Calculated properties

Compound & Space group & Theory & Computed electronic band gap [eV] \\
\hline
zircon-type YAsO$_{4}$ & I4$_{1}$/amd, No. 141 & DD-RSH-CAM with spin-orbit coupling & 8.15 \\